Task: estimate the DD-r²SCAN result for C on O's site next to Sc on Hf's site in monoclinic HfO2 (space group P21/c) (in its lowest form at each charge) (remark: the spin is unsure; its two charges lie on unlike sites or axes; not checked against measurements).
Answer: (2+/1+) charge transition level above the VBM 3.41 eV, ∂(ε(+2/+1) − E_VBM)/∂P 20 meV/GPa and ∂(E_CBM − ε(+2/+1))/∂P -12 meV/GPa

Task: estimate the DD-RSH-CAM result for magnesium replacing aluminum in wurtzite AlN (remark: this method missed its lab check).
Answer: (1+/0) charge transition level above the VBM 0.56 eV and donor ionization energy (1+/0) 5.83 eV

Task: estimate the HSE06 result for the chlorine interstitial in ordered In₀.₂₅Al₀.₇₅As (space group P4̄3m) (ordered phase of the alloy) (remark: a lower state may be missing; this method missed its lab check).
Answer: (1+/1-) charge transition level above the VBM 0.95 eV and (1+/1-) charge transition level below the CBM 1.20 eV

Q: What does G0W0 from r²SCAN + r²SCAN relaxation energies give for the ruthenium interstitial in ordered Mg₀.₁₂₅Zn₀.₈₇₅Se (space group F4̄3m) (ordered phase of the alloy) (remark: a lower state may be missing; less sure for a partly filled d or f shell; the host's gap may be too narrow; not converged with the cell's size; not checked against measurements)?
A: The (2+/1+) charge transition level above the VBM is 1.27 eV.

Q: What does r²SCAN+rVV10 give for OH on Se's site in free-standing monolayer GeSe (puckered) (remark: such values missed their lab check)?
A: The (1+/1-) charge transition level above the VBM is 0.62 eV, the (1+/1-) charge transition level below the CBM is 0.99 eV and the vacuum-aligned ε(+1/-1) is -4.37 eV.

Q: What does HSE06 on r²SCAN geometries give for an Ir atom dissolved interstitially in amorphous SrTiO₃ (mean of per-cell minimum-energy sites) (remark: not checked against measurements; a learned potential made the glass)?
A: The (3+/2+) charge transition level above the VBM is 2.19 eV, the (2+/1+) charge transition level above the VBM is 2.29 eV and the (1+/1-) charge transition level above the VBM is 3.42 eV.

Task: estimate the r2SCAN result for calcium replacing gallium next to a gallium vacancy in beta-Ga₂O₃ (space group C2/m) (at Ga sites with 4 O neighbors (average 1.84 Å) and 6 O neighbors (average 2.00 Å), spin moment 0 μB in the -2 charge state and 1 μB in the -3 charge state, with the -2 charge state in a metastable structure) (remark: one charge is never the lowest (negative U); may be a broken-symmetry spin state; the pair isn't bound at some charges; an unsure charge correction; this method missed its lab check).
Answer: (2-/3-) charge transition level above the VBM 0.90 eV and (2-/3-) charge transition level below the CBM 2.12 eV

Task: estimate the r²SCAN+rVV10 result for an adatom of Ti on free-standing monolayer WS2 (2H) under 2% biaxial tension (remark: such values missed their lab check).
Answer: (2+/1+) charge transition level above the VBM -0.19 eV, (2+/1+) charge transition level below the CBM 1.66 eV, vacuum-aligned ε(+2/+1) -6.01 eV, (1+/0) charge transition level above the VBM 0.42 eV, donor ionization energy (1+/0) 1.05 eV and vacuum-aligned ε(+1/0) -5.40 eV

Task: estimate the rev-vdW-DF2 result for Pt-for-P substitution in suspended monolayer black phosphorus (remark: the same atoms are lower as another defect; such values missed their lab check).
Answer: acceptor ionization energy (0/1-) 0.62 eV, (0/1-) charge transition level below the CBM 0.17 eV and vacuum-aligned ε(0/-1) -4.54 eV

Task: estimate the r2SCAN result for technetium replacing zirconium in monoclinic ZrO₂ (space group P2₁/c) (overall spin moment 2 μB when the defect charge is +1, 3 μB when it is 0) (remark: this method missed its lab check).
Answer: (1+/0) charge transition level above the VBM 1.48 eV and donor ionization energy (1+/0) 2.67 eV

Q: What does DD-RSH-CAM give for the chromium interstitial in γ-InSe (space group R3m) (remark: a lower state may be missing; less sure for a partly filled d or f shell; this method missed its lab check)?
A: The (2+/1+) charge transition level above the VBM is 0.71 eV and the (2+/1+) charge transition level below the CBM is 0.74 eV.

Task: estimate the HSE06 result for silicon replacing gallium next to a gallium vacancy in wurtzite GaN (space group P6₃mc) (minimum-energy configuration at every charge state) (remark: not checked against measurements).
Answer: (1-/2-) charge transition level above the VBM 1.92 eV, ∂(ε(-1/-2) − E_VBM)/∂P 3 meV/GPa and ∂(E_CBM − ε(-1/-2))/∂P 35 meV/GPa

Q: What does DD-RSH-CAM give for manganese replacing indium in wurtzite InN (space group P6₃mc) (remark: an unsure finite-size correction; a less sure level; less sure for a partly filled d or f shell; this method missed its lab check)?
A: The (1+/0) charge transition level above the VBM is 0.41 eV and the donor ionization energy (1+/0) is 0.27 eV.

Q: What does DD-RSH-CAM give for interstitial Al in Ge4SeS3 (space group P-1) (an ordered alloy) (remark: a lower state may be missing; this method missed its lab check)?
A: The (3+/1+) charge transition level above the VBM is 0.52 eV and the (3+/1+) charge transition level below the CBM is 1.05 eV.

Task: estimate the r2SCAN result for self-trapped holes (a peroxide at charge +2) in amorphous In-Ga-Zn oxide (In:Ga:Zn = 2:3:1) (mean over sites at the top of the valence band) (remark: a learned potential made the glass; not checked against measurements, and a related check on crystals missed).
Answer: (2+/0) charge transition level above the VBM 0.05 eV

Task: estimate the DD-RSH-CAM result for arsenic replacing magnesium in ordered Mg₀.₂₅Zn₀.₇₅Se (space group P4̄3m) (ordered phase of the alloy).
Answer: acceptor ionization energy (0/1-) 2.75 eV and (0/1-) charge transition level below the CBM 0.62 eV

Task: estimate the HSE06 result for a gallium antisite on the antimony site in zinc-blende GaSb (minimum-energy configuration at every charge state) (remark: the spin is unsure; not checked against measurements).
Answer: acceptor ionization energy (0/1-) 0.04 eV

Task: estimate the HSE06 result for tungsten replacing carbon in Si₂CN₄ (space group Aea2) (remark: spin-orbit coupling matters here, and is left out; less sure for a partly filled d or f shell; the host's gap may be too narrow).
Answer: (2+/1+) charge transition level above the VBM 1.86 eV, (2+/1+) charge transition level below the CBM 3.92 eV, (1+/0) charge transition level above the VBM 2.43 eV, donor ionization energy (1+/0) 3.35 eV, acceptor ionization energy (0/1-) 2.94 eV and (0/1-) charge transition level below the CBM 2.84 eV

Task: estimate the dielectric-dependent range-separated hybrid r²SCAN result for O_ad on free-standing ML SnO (remark: at one charge the adatom has sunk in, nearly as a split interstitial; one charge is never the lowest in HSE06 (negative U); such values missed their lab check).
Answer: (1-/2-) charge transition level above the VBM 3.13 eV, (1-/2-) charge transition level below the CBM 2.49 eV and vacuum-aligned ε(-1/-2) -3.92 eV

Task: estimate the r²SCAN with HSE06 band edges result for interstitial Mo in zinc-blende ZnS (space group F-43m) (remark: a lower state may be missing; less sure for a partly filled d or f shell; the host's gap may be too narrow).
Answer: (2+/1+) charge transition level above the VBM 1.64 eV, (2+/1+) charge transition level below the CBM 1.74 eV, (1+/0) charge transition level above the VBM 2.49 eV and donor ionization energy (1+/0) 0.88 eV

Task: estimate the DD-r²SCAN result for aluminum replacing silicon next to the hydrogen interstitial in quartz (SiO₂) (space group P3₂21) (overall spin moment 1 μB when the defect charge is +1, 0 μB when it is 0).
Answer: (1+/0) charge transition level above the VBM 1.83 eV and donor ionization energy (1+/0) 8.76 eV

Task: estimate the r²SCAN+rVV10 result for OH on Te's site in free-standing monolayer 2H-WTe2 (remark: the same atoms are lower as another defect; such values missed their lab check).
Answer: (1+/0) charge transition level above the VBM 0.50 eV, donor ionization energy (1+/0) 0.67 eV, vacuum-aligned ε(+1/0) -4.38 eV, acceptor ionization energy (0/1-) 1.31 eV, (0/1-) charge transition level below the CBM -0.14 eV and vacuum-aligned ε(0/-1) -3.57 eV

Q: What does r2SCAN give for yttrium replacing aluminum next to yttrium replacing aluminum in alpha-Al₂O₃ (space group R3̄c) (minimum-energy configuration at every charge state) (remark: not checked against measurements)?
A: The acceptor ionization energy (0/1-) is 7.03 eV, the ∂(ε(0/-1) − E_VBM)/∂P is 21 meV/GPa and the ∂(E_CBM − ε(0/-1))/∂P is 28 meV/GPa.

Task: estimate the HSE06 result for oxygen replacing fluorine next to a fluorine vacancy in cubic CaF₂ (minimum-energy configuration at every charge state) (remark: not checked against measurements).
Answer: (1+/0) charge transition level above the VBM 3.72 eV, ∂(ε(+1/0) − E_VBM)/∂P -11 meV/GPa and ∂(E_CBM − ε(+1/0))/∂P 87 meV/GPa

Task: estimate the HSE06 result for Au on Al's site in Al8SbAs7 (space group F-43m) (an ordered alloy, on the 16e site with 3 As + 1 Sb neighbours at a mean 2.49 Å) (remark: spin-orbit coupling matters here, and is left out; less sure for a partly filled d or f shell).
Answer: (1+/0) charge transition level above the VBM 0.21 eV, donor ionization energy (1+/0) 1.45 eV, acceptor ionization energy (0/1-) 0.57 eV and (0/1-) charge transition level below the CBM 1.10 eV

Task: estimate the HSE06 result for Re on B's site in Al7BN8 (space group Cm) (an ordered alloy) (remark: spin-orbit coupling matters here, and is left out; less sure for a partly filled d or f shell; the host's gap may be too narrow).
Answer: acceptor ionization energy (0/1-) 3.96 eV, (0/1-) charge transition level below the CBM 1.08 eV, (1-/2-) charge transition level above the VBM 4.50 eV and (1-/2-) charge transition level below the CBM 0.55 eV

Task: estimate the DD-PBE0 on r²SCAN geometries result for an Co atom dissolved interstitially in amorphous Ge₂As₃Se₅ (mean of per-cell minimum-energy sites) (remark: not checked against measurements; a learned potential made the glass; the guest binds to a flaw of the glass in some cells; charge or spin leaves the guest in some cells; inside a band).
Answer: (3+/2+) charge transition level above the VBM -0.31 eV

Task: estimate the HISS result for carbon replacing nitrogen next to a nitrogen vacancy in β-Si₃N₄ (at N sites with 3 Si neighbors (average 1.73 Å) and 3 Si neighbors (average 1.74 Å), spin moment 1 μB in the +1 charge state and 0 μB in the 0 charge state, with the +1 charge state in a metastable structure) (remark: one charge is never the lowest (negative U); this method missed its lab check).
Answer: (1+/0) charge transition level above the VBM 1.50 eV and donor ionization energy (1+/0) 5.12 eV

Q: What does HSE06 give for the palladium interstitial in Dy₂O₃ (dysprosium oxide) (space group Ia3̄) (remark: a lower state may be missing; less sure for a partly filled d or f shell; the host's gap may be too narrow; this method missed its lab check)?
A: The (1+/0) charge transition level above the VBM is 2.95 eV, the donor ionization energy (1+/0) is 2.51 eV, the (0/2-) charge transition level above the VBM is 4.73 eV and the (0/2-) charge transition level below the CBM is 0.73 eV.

Q: What does r²SCAN+rVV10 on r²SCAN geometries give for an extra Be atom in porous organosilicate glass (SiCOH) with two methyl groups to three Si (mean over cells' lowest sites) (remark: not checked against measurements; the glass is a bond-switching model)?
A: The (2+/0) charge transition level above the VBM is 2.43 eV.

Q: What does HSE06 give for strontium replacing aluminum in ordered Ga₀.₁₂₅Al₀.₈₇₅N (space group Cm) (ordered compound, not a random alloy, Wyckoff site 2a, 4 × N at d_avg = 1.90 Å) (remark: a lower state may be missing; the host's gap may be too narrow; not checked against measurements)?
A: The (1+/0) charge transition level above the VBM is 0.70 eV, the donor ionization energy (1+/0) is 4.53 eV, the acceptor ionization energy (0/1-) is 1.33 eV and the (0/1-) charge transition level below the CBM is 3.90 eV.

Task: estimate the r²SCAN with HSE06 band edges + a hydrogenic model with r²SCAN's band mass result for La on Zn's site in Zn4SeS3 (space group P-43m) (an ordered alloy) (remark: less sure for a partly filled d or f shell; the host's gap may be too narrow; this method missed its lab check).
Answer: (1+/0) charge transition level above the VBM 3.00 eV and donor ionization energy (1+/0) 0.03 eV